A substitutional F impurity at the O site (F_{O}) in Cs2RbGaO3 [C2/m] was studied in the study of a defect in HSE06 (on r2SCAN's structures), where its HSE06 acceptor ionisation energy of the defect, measured from the top of the valence band equals 3.43 eV, its deepest defect energy level above the VBM or below the CBM, whichever is closer (DFT-HSE06) equals 0.73 eV and its HSE06 dopant donor ionization energy EC − ED equals 0.73 eV.